Calculated properties

r2SCAN+U predicts that Ba2Co(BO3)2 (space group C2/m, monoclinic) (at 600 K) has an upper cut-off frequency enclosing 50% of the integrated spectral thermal conductivity κ(ω) of 63 cm^-1 and an upper cut-off frequency enclosing 90% of the integrated spectral thermal conductivity κ(ω) of 266 cm^-1.

r2SCAN meta-GGA gives Zr3Ni4Bi2Sb2 (space group I-42m, tetragonal) (at 300 K) an upper cut-off frequency enclosing 50% of the integrated spectral thermal conductivity κ(ω) of 44 cm^-1 and an upper cut-off frequency enclosing 90% of the integrated spectral thermal conductivity κ(ω) of 122 cm^-1.